Calculated properties

crystal & case & functional & remark & orders of magnitude in uptake-rate ratio, oxidized Cu over SiO$_2$, at 150 °C \\
\hline
Cu$_2$O(100) model of Cu native oxide with 5.6 bridging OH nm⁻² compared with amorphous SiO$_2$ with 4.1 OH nm⁻² & initial uptake of tricarbonyl(trimethylenemethane)ruthenium after the inhibitor aniline (100 Pa; a layer with a one-molecule gap in each cell wherever it stays), at 10 Pa precursor & transition-state theory on r2SCAN+rVV10 (no better than guessing on published processes) & this method missed its lab check on sticking probabilities; first steps on ideal surfaces, not a film's selectivity; one patch of a glass that a learned potential made; the reference surface relaxed to a lower form; the slab has a lower form; this approach missed its lab check on selectivity; uptake on oxidised Cu is rough & -11.6 \\